1. Rb2W3O12Se (10-10) [P63, hexagonal]: r²SCAN specific surface energy 0.45 J/m2
2. ZrTeSe2 [P21/m, monoclinic]: r2SCAN+rVV10 volumetric mass density 5.16 g/cc, decomposition energy ΔEd (compound minus competing phases) 102 meV per atom, E_coh 4.55 eV/atom
3. PaSr2P3 [Fddd, orthorhombic]: r2SCAN+rVV10 enthalpy of formation -1.40 eV/atom
4. Nb2S [P4/mmm, tetragonal]: r²SCAN current spin polarization (I_maj − I_min)/(I_maj + I_min) 0.00 %, lowest plasma frequency ωp along any direction 1.75 eV, ωp (maximum over directions) 4.04 eV, resistivity–mean free path product 18.1 10⁻¹⁶ Ω m², minimum ρλ over the transport axes 13.5 10⁻¹⁶ Ω m², resistivity scaling figure of merit ρ0 × λ (worst axis) 56.6 10⁻¹⁶ Ω m²
5. NaHoF4 [P4/nbm]: HSE06, on the structure from r2SCAN0 ε∞ (HSE06) 2.11
6. Mo2V2O11 [P1, triclinic]: r2SCAN+U volumetric mass density 3.89 g/cc, decomposition energy ΔEd (compound minus competing phases) 43 meV per atom
7. LaPd2Hg3 [P6/mmm]: r²SCAN theoretical band gap 0.00 eV
8. MoOF4 [P4/n, tetragonal]: r²SCAN enthalpy of formation -2.61 eV/atom; vs experimental value: MoOF4 (P21/c): formation enthalpy = -1377 kJ/mol
9. Co2YSi2 [I4/mmm, tetragonal]: GGA-PBEsol line resistivity at 8 nm linewidth and 300 K (square cross-section) 19.1 uOhm cm
10. ZnF2 [P-3m1]: HSE06+D3 theoretical min. direct gap 6.63 eV, volumetric mass density 4.67 g/cc, decomposition energy ΔEd (compound minus competing phases) 103 meV per atom; vs experimental value: ZnF2 (P42/mnm): band gap = 7.0 eV, density = 4.95 g/cm³ (298 K)
11. BiScAlTe3 [P-3m1]: r2SCAN+D4 volumetric mass density 5.54 g/cc, decomposition energy ΔEd (compound minus competing phases) 44 meV per atom
12. BaGeSi [P21/m]: r²SCAN net magnetization 0.00 Bohr magnetons per atom
13. K2CoO3 [Cmcm]: r2SCAN+U incompressibility 42 GPa
14. Sn3Li3Ge2 [P63/mcm, hexagonal]: r²SCAN theoretical band gap 0.00 eV
15. Tl4SnTe3 [I4/mcm], temperature: 600, bands: hse06, doping: 21: Boltzmann transport with scattering in proportion to the density of states (r2SCAN's bands fitted to HSE06's, with spin-orbit coupling) Seebeck coefficient at 600 K and a hole concentration of 10²¹ cm⁻³ with a scattering rate proportional to the density of states -7 uV/K
16. Ga2In2SiTe4 [C2, monoclinic]: HSE theoretical min. direct gap 1.71 eV
17. AgGeAsSe3 (100) [Cc, monoclinic]: r²SCAN specific surface energy 0.35 J/m2
18. V2TiCrRbO8 [Cm, monoclinic]: r2SCAN+U largest local moment 2.38 Bohr magnetons, μ_0M_s 0.00 T, ferromagnetic stabilization energy relative to the lowest competing magnetic order -1 meV per magnetic atom
19. AlHO [Cmmm]: TASK theoretical Eg,dir^TASK − Eg,fund^TASK 0.78 eV
20. tetragonal TcSrO3: r²SCAN net magnetization 0.00 Bohr magnetons per atom
21. Pt3PbO7 [R-3, rhombohedral]: r²SCAN volume 15.2 Å^3/atom
22. CoKO2 [I-42d, tetragonal]: r2SCAN+U+rVV10 μ_0M_s 0.00 T
23. BiSb2As [R3m, rhombohedral]: r2SCAN+rVV10, from the Fermi surface average plasma frequency ωp 1.71 eV
24. Pd4NiO5 [P42/m, tetragonal], temperature: 300: Boltzmann equation in PET-OMat, on a structure that the potential relaxed and DFT didn't coherence (tunnelling) conductivity normalised to total κL at 300 K (BTE, MLIP force constants) 0.67 %, MLIP-BTE ratio of four-phonon to total scattering for heat-conducting modes at T = 300 K 10.2 %, phonon mean free path at 50% cumulative lattice thermal conductivity at 300 K (BTE, machine-learning potential) 155.6 nm, BTE-calculated a-axis lattice thermal conductivity κL at T = 300 K using a machine learning potential (MLP) 41.28 W/(m·K), lattice thermal conductivity κb at 300 K from BTE calculations with an ML potential 41.28 W/(m·K), c-axis lattice thermal conductivity at 300 K from the Boltzmann transport equation with a machine-learned potential 48.69 W/(m·K)
25. Al2MgSiAs4 [P-42m, tetragonal]: r²SCAN net magnetization 0.00 Bohr magnetons per atom
26. Ba2Pd [I41/amd]: r²SCAN volumetric mass density 4.58 g/cc, decomposition energy ΔEd (compound minus competing phases) 20 meV per atom, E_coh 3.16 eV/atom, N(EF) 0.60 per eV per atom
27. RaLa4Ti4O15 [P-3c1]: r²SCAN (remark: without LO-TO splitting) top zone-centre optical mode 749 cm⁻¹
28. InBr (101) [Cmcm, orthorhombic]: r²SCAN specific surface energy 0.11 J/m2
29. Ti4Ge3SiO16 [P-42m]: HSE enthalpy of formation -2.52 eV/atom
30. Li4C3 [C2/m, monoclinic]: r2SCAN+rVV10 volume 9.7 Å^3/atom
31. hexagonal SnNi3 (11-20), treated as non-magnetic: r²SCAN specific surface energy 1.75 J/m2
32. Be2Nb3Si2 [Immm, orthorhombic]: r²SCAN enthalpy of formation -0.61 eV/atom